1. (111) surface of silicon with one H atop every top-layer Si atom, etch step (*Si)SiI3 + I(g) → *Si• + SiI4(g) (I• breaking the last Si-Si back bond), surface unit cell of 1.15 nm²: RPBE//r2SCAN+rVV10 (remark: not checked against measurements; its electronic state is in doubt; without the halogen atom's spin-orbit coupling) ΔE_rxn (separated reactants → adsorbed products, before desorption) -0.72 eV
2. gaseous Nb(SH)2⁻, quintet, anion of: bis(sulfanyl)niobium: B2GP-PLYP-D3(BJ)//ωB97X-D3(BJ) (remark: a ground state's spin is unsure) electronic energy of the S = 1 state relative to the S = 2 state 0.08 eV
3. reaction Rh(acac)(CO)2* → Rh(acac)(CO)* + CO* on Rh(111) precovered with 6.4 CH3 per nm², 1.57 nm² cell, acac: acetylacetonate: harmonic transition-state theory on optB88-vdW//rev-vdW-DF2 (remark: the same calculation in rev-vdW-DF2 missed its lab check on clean surfaces' barriers; may be too fast, as any rise to the separated fragments isn't counted) 200 °C forward rate constant, log10(k/s⁻¹) 11.3, 300 °C forward rate constant, log10(k/s⁻¹) 11.6, 400 °C forward rate constant, log10(k/s⁻¹) 11.7, log10 of the reactive sticking coefficient at 300 °C, neglecting site blocking by the layer 0.0
4. the reaction Ta(NH3)Br* → Ta(NH2)Br* + H* on N-terminated ε-TaN(10-11): rev-vdW-DF2 (remark: this method puts whole depositions too far uphill) ΔE_rxn (species adsorbed separately) -1.55 eV
5. ReF5···HF product complex formed by gas-phase abstraction from ReF6 by atomic hydrogen, 2S+1 = 3: ωB97M-V//ωB97X-D3(BJ) (ωB97X-V for some structures) (remark: not checked against measurements; strong spin-orbit coupling is left out) H(298 K) − ΣH(free reactants, 298 K) -250.5 kJ/mol
6. a-InGaZnO4 (cooling rate 3 K/ps), random atom, no defects introduced: HSE06 ΔSCF on r2SCAN geometries (remark: not checked against measurements; a learned potential made the glass) mean In 3d core-level binding-energy shift over 14 sites (relative to the In mean in the defect-free film) -0.09 eV, In 3d core-level binding energy shift relative to the In average in the defect-free film (minimum over 14 sites) -0.63 eV, In 3d binding energy minus its mean over In atoms in the defect-free film, highest of 14 sites 0.39 eV, 1σ scatter in ΔE_B(In 3d) over 14 sites 0.28 eV, mean In 3d core-level binding-energy shift over the 7 sites bonded to 5 O (relative to the In mean in the defect-free film) 0.03 eV, mean In 3d core-level binding-energy shift over the 7 sites bonded to 6 O (relative to the In mean in the defect-free film) -0.21 eV
7. amorphous indium-zinc oxide (5:1 In:Zn), H atom (of a hydroxyl; nearest O at 0.965 and 2.66 Å; its O has Zn at 2.04 Å (which has 4 O), In at 2.20 Å (6 O), Zn at 2.25 Å (4 O)) at interstitial H (charge +1; as a hydroxyl; nearest metals Zn at 2.6 Å, In at 2.7 Å, Zn at 2.8 Å, In at 2.9 Å and In at 3.2 Å): HSE06 on r2SCAN geometries (remark: such values missed their lab check, which had only other elements; a learned potential made the glass) ²H C_Q 0.309 MHz, asymmetry parameter η of the electric field gradient tensor 0.04
8. alpha-quartz silica (space group P3221, No. 154), P_Si-N_O associate, charge-state-specific ground-state geometry: DD-r2SCAN (remark: not checked against measurements) relaxation volume of the defect with charge 0 -4.8 Å3, strain derivative of the formation energy in charge state 0 under tensile biaxial strain in the (001) plane 18 meV/%, dE_f/dε for uniaxial stress ∥ [100] (ε > 0 in tension, q = 0, min. over orientations) -2 meV/%, strain derivative of the defect formation energy for uniaxial stress along [100] (tensile strain positive), charge state 0, maximum over defect orientations 21 meV/%
9. surface reaction AlH3Cl(ads) + RuCl3(ads) → RuHCl3(ads) + AlH2Cl(ads) on Al-terminated RuAl(100): harmonic transition-state theory on RPBE//rev-vdW-DF2 (remark: the barrier may be far too high, as the path may not begin at the reactant's lowest pose; no saddle was found on the path) log10 k_b (s⁻¹ per site, unit coverages) at 300 °C 3.9
10. amorphous Si3N4 with 4.3 NH2 and 4.3 NH per nm², dichlorobis(cyclopentadienyl)hafnium adsorbed, 1.16 nm² cell, gas at 10 Pa: transition-state theory on HSE06-D3(BJ)//r2SCAN+rVV10 (remark: not checked against measurements; one patch of a glass that a learned potential made; the reference surface relaxed to a lower form; the slab has a lower form) log10 of the fractional coverage of physisorbed or chemisorbed intact molecules in equilibrium with the gas at 250 °C, not counting reactions -4.0
11. the reaction BBB* → B2* + B* on Ru/Si-terminated CsCl-type RuSi(110): optB88-vdW//rev-vdW-DF2 (remark: not checked against measurements; the surface itself rearranges) ΔE_rxn (species adsorbed separately) 0.73 eV
12. monoclinic HfO2 (space group P21/c), Au on Hf's site, net spin 0 μB at charge +1 and 1 μB at charge 0, in a metastable form at charge 0: HISS (remark: one charge is never the lowest (negative U); from an extrapolated curve; such barriers missed their lab check, and real ones can be far lower) classical electron capture barrier at charge +1 from the configuration coordinate diagram 1.91 eV
13. gas-phase reaction ZrF4(SMe2) → ZrF4 + Me2S: a collision-limit estimate on r2SCAN-D4//PBE0-D3(BJ) (remark: not checked against measurements) log10 of the upper limit to the high-pressure-limit rate constant (s⁻¹) at 200 °C 9.6, log10 of the upper limit to the high-pressure-limit rate constant (s⁻¹) at 300 °C 11.0, log10 of the upper limit to the high-pressure-limit rate constant (s⁻¹) at 400 °C 11.9
14. the aqueous cleavage of the Si-Si bond of Si(OH)F2-SiH3 (a cluster model of silicon) by HF2⁻, 3 further explicit waters, etchant at 1 mol/L, associative path: ωB97M-V/C-PCM//B3LYP-D4 (remark: this method missed its lab check) relative Gibbs energy of IM3 at 25 °C (bond broken, new group bound to the center, separated reactants = 0) 31.1 kJ/mol, Gibbs energy of the fourth intermediate relative to the separated reactants (with the bond broken and a new group on the center, 25 °C) 36.2 kJ/mol, Gibbs free energy of the product complex relative to the separated reactants at 25 °C -136.3 kJ/mol
15. MgAu2Ga (space group P63/mmc, No. 194), (10-11) surface orientation, [-12-10] transport direction, no grain boundaries, purely diffuse surface scattering: r2SCAN + a Boltzmann size-effect model (remark: not checked against measurements; its bulk resistivity comes from a calculation that missed its lab check) electrical resistivity at T = 295 K for a square cross-section interconnect line with 5 nm width 27.8 μΩ cm, electrical resistivity at T = 295 K for a square cross-section interconnect line with 10 nm width 17.0 μΩ cm, electrical resistivity at T = 295 K for a square cross-section interconnect line with 20 nm width 11.6 μΩ cm
16. second transition state in the aqueous cleavage of the Sn-O bond of Sn(OH)3-OSn(OH)2CH3 (a cluster model of a tin-oxo resist) by HF, 3 further explicit waters, etchant at 1 mol/L, a path on which the metal first binds the new group; at this point: H transfer: ωB97M-V/SMD//B3LYP-D4 Wiberg index of the scissile Sn–O bond to the leaving group 0.48, partial charge on the central Sn from IAO population analysis 1.96 e, q_IAO(leaving O) -0.96 e